Calculated properties

When the reactant complex of the gas-phase oxidative addition Pt(CH3)2(CO) + N2H4 → Pt(CH3)2(NH2)2(CO) (singlet) is calculated with r2SCAN-D4//ωB97X-D3(BJ) (remark: not checked against measurements), the enthalpy at 298 K relative to the separated reactants is -118.6 kJ/mol.
When Au on Si's site with added H near the interface of SiO2 on Si0.75Ge0.25(001) strained to Si (3.6 Å into the Si0.75Ge0.25 from interface 1) is calculated with HSE06 (remark: one site in one model; not checked against measurements), the binding energy (positive if bound) relative to interstitial H 8.3 Å into the Si0.75Ge0.25 (Fermi level at the VBM of Si0.75Ge0.25) is 0.82 eV, the binding energy (positive if bound) relative to interstitial H 8.3 Å into the Si0.75Ge0.25 (Fermi level at mid-gap of Si0.75Ge0.25) is 1.15 eV and the binding energy (positive if bound) relative to interstitial H 8.3 Å into the Si0.75Ge0.25 (Fermi level at the CBM of Si0.75Ge0.25) is 0.74 eV.
We ran LAK on r2SCAN geometries on a Zn atom (bonded to 4 O at 1.92 to 2.08 Å) in amorphous InGaZnO_x (In/Ga/Zn molar ratio 1/3/6) (no defects, quench #5) (remark: such values missed their lab check; a learned potential made the glass) and found that its quadrupole coupling C_Q of ⁶⁷Zn is 22.5 MHz.
When a Ga atom (bonded to 5 O; 3.77 Å from the defect) at interstitial H (charge -1; as a hydroxyl; nearest metals In at 2.6 Å, Ga at 2.6 Å, In at 2.6 Å, In at 2.6 Å and Ga at 2.9 Å) in amorphous InGaZnO_x (In/Ga/Zn molar ratio 3/2/1) is calculated with HSE06 on r2SCAN geometries (remark: such values missed their lab check; a learned potential made the glass; it may ionize in a larger cell; metals trap two of the electrons, and in HSE06 such forms are almost never as stable as charge +1), the quadrupole coupling C_Q of ⁷¹Ga is 8.8 MHz.
When a Zn atom (bonded to 4 O; 2.95 Å from the defect) at an O vacancy with one H 3.6 Å away (charge -1; as H on metal; the missing O was bonded to 1 In and 3 Zn; the metals nearest to the vacant site are In at 2.0 Å, Zn at 2.1 Å, In at 2.4 Å, In at 2.6 Å and Zn at 3.1 Å) in In-Zn-O in the amorphous phase (In:Zn at. ratio 1:1) is calculated with LAK on r2SCAN geometries (remark: such values missed their lab check; a learned potential made the glass; it may ionize in a larger cell; metals trap two of the electrons, and in HSE06 such forms are almost never as stable as charge +1), the quadrupole coupling C_Q of ⁶⁷Zn is -26.1 MHz.
When boron trapped by the cobalt vacancy in cobalt disilicide [#225] (B at a site neighboring 8 Si) is calculated with PBEsol on rescaled r2SCAN geometries (remark: not checked against measurements; the lowest interstitial has a host atom off its site, which may take a high barrier to reach; in the undisturbed crystal it would dissolve less, bind to vacancies much more strongly and perhaps move faster), the binding energy of interstitial B to the vacancy (positive if they attract, without zero-point energy) is 1.36 eV and the binding energy of interstitial B to the vacancy (positive if they attract, with zero-point energy from r2SCAN) is 1.36 eV.
We ran rev-vdW-DF2//r2SCAN+rVV10 on the etch step (*CH2)2(*O)SiF + H2O(g) → (*CH2)2SiF(OH) + *OH (H2O breaking the Si-O back bond; CH2 in place of two of the site's O neighbours) on α-cristobalite SiO2 cut along the (101) plane and hydroxylated to 4.9 Q³ Si–OH groups per nm² (1.63 nm² surface cell) (remark: r2SCAN+rVV10 missed its lab check on barriers) and found that its activation barrier (from the adsorbed state) is 1.76 eV, its transition-state energy (relative to the separated reactants) is 1.11 eV and its reverse barrier is 0.79 eV.
We ran ωB97X-D3(BJ) on gaseous Cu(hfac)(cod) (cod: 1,5-cyclooctadiene, hfac: hexafluoroacetylacetonate) and found that its dipole moment is 5.46 D.
When an O atom (bonded to 3 Ga; 2.95 Å from the defect) at interstitial H (charge -1; as H on metal; nearest metals Zn at 1.6 Å, Zn at 1.8 Å, Ga at 3.2 Å, Ga at 3.4 Å and Zn at 3.5 Å) in Ga-Zn-O in the amorphous phase (Ga:Zn at. ratio 1:2) is calculated with HSE06 on r2SCAN geometries (remark: such values missed their lab check; a learned potential made the glass; usually not the lowest form at this charge; includes a lasting rearrangement of the glass), the quadrupole coupling C_Q of ¹⁷O is 4.94 MHz.
When Cd_Ga-Cd_Ga in wurtzite gallium(III) nitride [#186] (charge -1, spin 1/2, about Cs symmetry, nucleus: Ga with 4 N at 1.89 to 1.95 Å, 1.89 Å from the atom with the most spin, mean of 2 alike) is calculated with DD-PBE0 on HSE06 geometries (remark: the isotropic part lacks core polarization), the isotropic ⁶⁹Ga hyperfine coupling a is -75.6 MHz and the axial ⁶⁹Ga hyperfine coupling b (A∥ = a + 2b) is -1.46 MHz.
When Rh(C2H4) adsorbed on Rh(100) is calculated with r2SCAN+rVV10//rev-vdW-DF2 (remark: the same calculation in rev-vdW-DF2 missed its lab check), the formation energy (against Rh(s), CH4(g) and H2(g)) is 1.73 eV.
When an ordered monolayer of the carboxylic acid C5H10O2 (R-COOH → RCOO* + H*, R = butyl, H* on a surface anion) on bare wurtzite ZnO(10-10) (3.98 molecules per nm², 2 per cell) is calculated with rev-vdW-DF2 (remark: not checked against measurements), the reaction energy per molecule (from the uncoated surface and the gas, negative if favourable) is -2.34 eV and the reaction energy per area (from the uncoated surface and the gas, negative if favourable) is -9.3 eV/nm².
When Ni on Si's site at the C core of the basal 90° Shockley partial in SiC [P63mc] (4H polytype, Burgers vector 1/3⟨1-100⟩, line along ⟨11-20⟩, glide plane (0001), core structure: glide set, with the single-period reconstruction, one defect per 12.3 Å of line) is calculated with r2SCAN (remark: this method missed its lab check in Si), the binding energy to the dislocation (positive if they attract, Fermi level 0.51 eV above the valence band) is 1.40 eV and the binding energy to the dislocation (positive if they attract, Fermi level 2.07 eV above the valence band) is 0.70 eV.
When an In atom (neighbours O at 2.04, 2.07, 2.10, 2.24, 2.30 and 2.62 Å; nearest metal Ga at 2.95 Å; 3.1 Å from the defect) at interstitial H (charge +1; as a hydroxyl; nearest metals Ga at 2.5 Å, In at 2.7 Å, Ga at 2.9 Å, In at 3.1 Å and Zn at 3.1 Å) in a-InGaZnO4 (cooling rate 3 K/ps) is calculated with HSE06 ΔSCF on r2SCAN geometries (remark: not checked against measurements; a learned potential made the glass; without the cell's charged background, about 0.2 eV higher per unit of positive charge), the core-level In 3d binding-energy shift (relative to its element's mean in the defect-free film) is 0.11 eV.
We ran r2SCAN on an O atom (bonded to 1 In and 2 Ga; 3.24 Å from the defect) at an O vacancy (charge 0; the missing O was bonded to 1 In and 2 Ga; nearest metals In at 1.7 Å, Ga at 1.8 Å, Ga at 2.8 Å, Ga at 3.1 Å and In at 3.3 Å) in In-Ga-O in the amorphous phase (In:Ga at. ratio 1:2) (remark: such values missed their lab check; a learned potential made the glass; includes a lasting rearrangement of the glass) and found that its quadrupole coupling C_Q of ¹⁷O is 5.14 MHz and its field-gradient asymmetry η is 0.36.
When the reaction CH2CH* → CH2C* + H* on Al-terminated D023-ZrAl3(110) is calculated with harmonic transition-state theory on rev-vdW-DF2 (remark: this method missed its lab check on barriers), the log10 of the forward rate constant in s⁻¹ (200 °C) is 5.9, the log10 of the forward rate constant in s⁻¹ (300 °C) is 7.1, the log10 of the forward rate constant in s⁻¹ (400 °C) is 7.9 and the log10 of the backward rate constant in s⁻¹ (300 °C, per site at unit coverages) is 6.8.
When an O atom (bonded to 3 Ga; 3.66 Å from the defect) at an O vacancy (charge 0; the missing O was bonded to 2 Ga and 1 Zn; nearest metals Ga at 1.5 Å, Ga at 1.6 Å, Zn at 2.7 Å, Ga at 3.0 Å and Ga at 3.5 Å) in amorphous InGaZnO_x (In/Ga/Zn molar ratio 1/4/1) is calculated with r2SCAN (remark: not checked against measurements; a learned potential made the glass; with the core hole its sign may differ), the initial-state O 1s binding-energy shift (relative to its element's mean in the defect-free film) is -0.12 eV and the initial-state O 1s binding-energy shift (relative to the same atom without the defect) is 0.15 eV.
When Mn on W's site at the 1/2⟨111⟩ 71° mixed dislocation in W [Im-3m] (Burgers vector 1/2⟨111⟩, line along ⟨111⟩, glide plane (110), one defect per 8.2 Å of line) is calculated with RPBE on PBEsol geometries (remark: the same calculation in r2SCAN missed its lab check), the binding energy to the dislocation (positive if they attract) is 1.06 eV.
When Si_Hf-O_i in ferroelectric orthorhombic hafnium dioxide (charge -2, at a 3-fold site of O, C1 symmetry, local vibrational mode: the highest of 3 found about its light atoms, mainly a stretch of Si-O) is calculated with HSE06 at r2SCAN's lattice (remark: its lab check passed, but had no case like this), the harmonic wavenumber is 866 cm-1.
We ran RPBE on r2SCAN geometries on Nb diffusion via vacancies in copper dialuminide [#140] (Al-substitutional, in a pair with V_Al, rich limits at Δμ_i = 0 or zero vacancy formation energy, whichever is reached first, without other compounds) (remark: the same calculation in r2SCAN missed its lab check; diffusion in real samples may be far faster) and found that its activation energy of diffusion with equilibrium vacancies (Cu-rich) is 1.78 eV and its activation energy of diffusion with equilibrium vacancies (Al-rich) is 2.00 eV.
We ran LAK on r2SCAN geometries on an O atom (bonded to 1 Ga and 3 Zn; 3.46 Å from the defect) at an O vacancy with one H 2.3 Å away (charge -1; as H on metal; the missing O was bonded to 2 Ga and 1 Zn; the metals nearest to the vacant site are Ga at 1.6 Å, Ga at 1.8 Å, Zn at 2.5 Å, Zn at 2.9 Å and Zn at 3.3 Å) in Ga-Zn-O in the amorphous phase (Ga:Zn at. ratio 1:5) (remark: such values missed their lab check; a learned potential made the glass; metals trap two of the electrons, and in HSE06 such forms are almost never as stable as charge +1; the sign means little, as η is near 1) and found that its quadrupole coupling C_Q of ¹⁷O is 2.37 MHz.
We ran HSE06 on r2SCAN+rVV10 geometries on zinc blende ZnO co-doped with 8.33% Na and 8.33% In on the cation sites (0 GPa, Zn40Na4In4O48 quasirandom supercell, single configuration) (remark: not checked against measurements) and found that its highest filled level relative to the wurtzite phase's (aligned at the anions) is 0.04 eV and its lowest empty level relative to the wurtzite phase's (aligned at the anions) is -0.07 eV.
When the Ruddlesden-Popper phase Sr5Hf4O13 (sp. gr. Cmc21, zero external stress, indexed on the ideal Ruddlesden-Popper cell, b ≥ a) is calculated with r2SCAN+rVV10, the lattice constant a is 4.079 Å, the lattice constant b is 4.079 Å, the lattice constant c is 37.119 Å and the volume per formula unit is 308.76 Å³.
When In_Ge-v_Ge in diamond-cubic germanium (μ_tot(q = -2) = 1 μB, μ_tot(q = -3) = 0 μB) is calculated with DD-r2SCAN (remark: it has rearranged away from the named sites; depends on the cell's size; such values missed their lab check), the relaxation energy (charge -2, from the geometry of charge -3) is 0.02 eV, the Huang Rhys factor (charge -2, from the geometry of charge -3) is 1.1, the effective phonon energy (charge -2, along the -2/-3 configuration coordinate) is 18 meV, the relaxation energy (charge -3, from the geometry of charge -2) is 0.02 eV, the Huang Rhys factor (charge -3, from the geometry of charge -2) is 1.1 and the effective phonon energy (charge -3, along the -2/-3 configuration coordinate) is 19 meV.
We ran LDA on P42/nmc-phase Hf0.5Zr0.5O2 whose cation sites are 3.12% Zn and whose O sites are 1.56% vacant, the vacancies compensating the dopant (ε_xx = ε_yy = 0% referred to the polar phase's (001) plane, this phase's own lowest-energy orientation, one SQS realization, Zr16Hf15ZnO63) (remark: the same calculation in r2SCAN+rVV10 missed its lab check) and found that its energy relative to the polar Pca21 film is 29.3 meV per formula unit.
We ran PBEsol on the band of the bend of CH bonded to two C and Ru (mixed with the C-C stretch of CH bonded to two C and Ru; the 2nd highest in wavenumber of 5 such; 2 modes per cell) at the reacting site after the step O-H* + Ru(EtCp)2 → O-Ru(EtCp)* + EtCpH on hydroxylated (0001) surface of α-Al2O3 at a bridging OH coverage of 15.3 nm⁻² (cell area 1.4 nm²) (remark: not checked against measurements; the product may have lower forms; rough, from few k-points) and found that its infrared intensity (per cell, summed over both in-plane directions) is 4.4 km/mol.
We ran r2SCAN ΔSCF on r2SCAN+rVV10 geometries on a Hf atom (in C8H27HfN4; bonded to 4 N, and to O of the surface) of reacted Hf(NMe2)4 (turned into C8H27HfN4 (with H3 from the slab, on O)) on O-terminated TiN(111) (1 ML of O on the sites of the next N layer, with H on one third of the O atoms) (adsorbed at an areal density of 0.62/nm²) (remark: not checked against measurements; an idealized termination; other products may be lower; less sure for a transition metal in a compound) and found that its core-level Hf 4f7/2 binding-energy shift (relative to Hf bonded to 4 N in gaseous Hf(NMe2)4, after adding the adsorbate-free surface's work function) is 0.35 eV, its initial-state part of the Hf 4f7/2 shift (relative to Hf bonded to 4 N in gaseous Hf(NMe2)4, after adding the adsorbate-free surface's work function) is 2.94 eV and its final-state (screening) part of the Hf 4f7/2 shift (relative to Hf bonded to 4 N in gaseous Hf(NMe2)4, after adding the adsorbate-free surface's work function) is -2.59 eV.
When polar orthorhombic (Pca21) Hf0.75Zr0.25O2 with Ge on 6.25% of the cation sites (stress-free, one quasi-random Hf23Zr7Ge2O64 cell, single domain, axis 1 the long one and 3 along the polarization as counted from fluorite) is calculated with HSE06 (remark: not checked against measurements), the piezoelectric constant e33 is -1.87 C/m², the piezoelectric constant e31 is -3.07 C/m², the piezoelectric constant e32 is -1.71 C/m², the piezoelectric constant e15 is -0.66 C/m² and the piezoelectric constant e24 is 0.64 C/m².
When gaseous Co(C2Me2)(CO)(NO) (name: (2-butyne)(carbonyl)(nitrosyl)cobalt) is calculated with G0W0@ωB97X-D3(BJ)//ωB97X-D3(BJ) (remark: not checked against measurements; spin-contaminated), the binding energy of occupied level 7 (counted from the highest, with levels of like energy grouped) is 9.0 eV, the binding energy of occupied level 8 (counted from the highest, with levels of like energy grouped) is 9.2 eV, the binding energy of occupied level 9 (counted from the highest, with levels of like energy grouped) is 9.2 eV, the binding energy of occupied level 10 (counted from the highest, with levels of like energy grouped) is 10.3 eV, the binding energy of occupied level 11 (counted from the highest, with levels of like energy grouped) is 10.7 eV and the binding energy of occupied level 12 (counted from the highest, with levels of like energy grouped) is 10.9 eV.
We ran r2SCAN on HfAu3 [#59] (cell chosen so that a < b) and found that its lattice constant a is 4.8232 Å, its lattice constant b is 6.0609 Å and its lattice constant c is 4.9156 Å.
When Ag substituting for Al at the Σ3 (111)[1-10] symmetric tilt grain boundary in CsCl-type RuAl (1.62 solute atoms per nm²) is calculated with LAK + Landauer transport (remark: the same calculation in r2SCAN missed its lab check on pure metals' clean boundaries; may not be converged), the specific resistance added to the clean boundary's is -0.25 fΩ m², the specific resistance is 1.27 fΩ m², the mean electron reflection probability is 63.8 % and the Landauer conductance per area is 0.5008 ×10¹⁵ S/m².
We ran HSE06 ΔSCF on r2SCAN+rVV10 geometries on an N atom (in C12H30N3Ti; bonded to 2 C and Ti; one of 3 alike) of the adsorbed product of the step O-H* + Ti(NEt2)4 → O-Ti(NEt2)3* + HNEt2 on hydroxylated anatase TiO2(001) at a terminal OH coverage of 4.7 nm⁻² (adsorbed at an areal density of 0.78/nm²) (remark: not checked against measurements; the real surface's full reconstruction is left out; the product may have lower forms) and found that its core-level N 1s binding-energy shift (relative to N bonded to 2 C and Ti in gaseous Ti(NEt2)4) is 0.18 eV.